Task: estimate the ωB97M-V/SMD//B3LYP-D4 with no outer waters result for aqueous [SbF3(H2O)2] (roughly square pyramidal, singlet).
Answer: intrinsic atomic orbital partial charge on antimony 1.80 e, IAO atomic charge averaged over the F ligands -0.66 e, mean IAO partial charge on the H₂O ligands 0.09 e and IAO charge on the most positive H 0.425 e

Q: What does ωB97M-V/SMD//B3LYP-D4 with no outer waters give for [Sb(NO3)(OH)2(H2O)2] in aqueous solution (distorted square pyramidal, singlet, ligand bound by 1 O; ligand, in any protonation state: nitrate)?
A: The intrinsic atomic orbital partial charge on antimony is 1.65 e, the intrinsic atomic orbital (IAO) charge of the NO3 ligand is -0.77 e, the average OH ligand charge (IAO) is -0.54 e, the mean IAO partial charge on the H₂O ligands is 0.11 e and the IAO charge on the most positive H is 0.439 e.